{"compound": "amorphous Si54La35Mg11 oxide", "method": "r2SCAN meta-GGA", "remark": "a learned potential made the glass", "static dielectric constant ε0": 11.3}
{"compound": "amorphous Si75Zr25 oxynitride with 25% N", "method": "r²SCAN with HSE06's shift", "remark": "a learned potential made the glass", "computed optical band gap (Tauc) [eV]": 4.20, "refractive index at 633 nm": 1.786}
{"compound": "Ge₀.₂₆Se₀.₄₁S₀.₃₃ glass", "method": "r2SCAN meta-GGA", "remark": "a learned potential made the glass", "static dielectric constant ε0": 6.82}
{"compound": "C-B-N-H glass (20 at.% B, 16 at.% N and 10 at.% H, balance C, 2.519 g/cm3)", "method": "r²SCAN+rVV10", "remark": "a learned potential made the glass", "elastic modulus [GPa]": 305, "CN_avg": 3.34, "mean bond length [Å]": 1.482, "energy of formation from the elements [eV/atom]": 0.0780, "p [GPa]": 9.8}
{"compound": "hafnium oxynitride glass (N/(N+O) = 0.35)", "method": "r²SCAN+rVV10", "remark": "a learned potential made the glass", "mass density [g/cc]": 10.01, "elastic modulus [GPa]": 165, "average cation CN": 6.03, "mean bond length [Å]": 2.129, "energy of formation from the elements [eV/atom]": -2.99}
{"compound": "As₀.₁₅Te₀.₆₁S₀.₂₄ glass", "method": "r²SCAN+rVV10", "remark": "a learned potential made the glass", "mass density [g/cc]": 4.921, "elastic modulus [GPa]": 18.5, "CN_avg": 2.27, "mean bond length [Å]": 2.607, "energy of formation from the elements [eV/atom]": 0.0705}
{"compound": "Hf₀.₇₆Al₀.₂₄O₁.₈₈ glass", "method": "r2SCAN meta-GGA", "remark": "a learned potential made the glass", "static dielectric constant ε0": 15.8}
{"compound": "amorphous Si83Al17 oxynitride with 5% N", "method": "r²SCAN with HSE06's shift", "remark": "a learned potential made the glass", "computed optical band gap (Tauc) [eV]": 6.90, "refractive index at 633 nm": 1.545}
{"compound": "hafnium scandium silicon aluminum oxynitride glass (Sc/(Hf+Sc+Si+Al) = 0.24, Si/(Hf+Sc+Si+Al) = 0.17, Al/(Hf+Sc+Si+Al) = 0.07, N/(N+O) = 0.5)", "method": "r²SCAN with HSE06's shift", "remark": "a learned potential made the glass", "computed optical band gap (Tauc) [eV]": 3.55, "refractive index at 633 nm": 2.330}
{"compound": "Ta₀.₇₅Ti₀.₂₅O₂.₃₇₅ glass", "method": "r²SCAN with HSE06's shift", "remark": "a learned potential made the glass", "computed optical band gap (Tauc) [eV]": 4.36, "refractive index at 633 nm": 2.172}
{"compound": "hafnium scandium silicon oxynitride glass (Sc/(Hf+Sc+Si) = 0.2, Si/(Hf+Sc+Si) = 0.05, N/(N+O) = 0.5)", "method": "r²SCAN+rVV10", "remark": "a learned potential made the glass", "mass density [g/cc]": 8.658, "elastic modulus [GPa]": 160, "average cation CN": 5.68, "mean bond length [Å]": 2.122, "energy of formation from the elements [eV/atom]": -2.68}
{"compound": "silicon boron aluminum oxynitride glass (B/(Si+B+Al) = 0.31, Al/(Si+B+Al) = 0.12, N/(N+O) = 0.57)", "method": "r2SCAN meta-GGA", "remark": "a learned potential made the glass", "static dielectric constant ε0": 6.24}
{"compound": "Zr₀.₅W₀.₁₅B₀.₂N₀.₁₅ glass", "method": "r2SCAN meta-GGA", "remark": "a learned potential made the glass", "mass density [g/cc]": 8.131, "CN_avg": 10.9, "mean bond length [Å]": 2.811, "energy of formation from the elements [eV/atom]": -0.570}
{"compound": "non-crystalline Ni₀.₅₆Mo₀.₂₁B₀.₂₃", "method": "r2SCAN meta-GGA", "remark": "a learned potential made the glass", "mass density [g/cc]": 8.735, "CN_avg": 11.8, "mean bond length [Å]": 2.449, "energy of formation from the elements [eV/atom]": -0.0573}
{"compound": "amorphous Si58Ge30Zr12 oxide", "method": "r2SCAN meta-GGA", "remark": "a learned potential made the glass", "static dielectric constant ε0": 5.24}
{"compound": "silicon lanthanum aluminum oxynitride glass (La/(Si+La+Al) = 0.19, Al/(Si+La+Al) = 0.14, N/(N+O) = 0.3)", "method": "r2SCAN meta-GGA", "remark": "a learned potential made the glass", "static dielectric constant ε0": 9.82}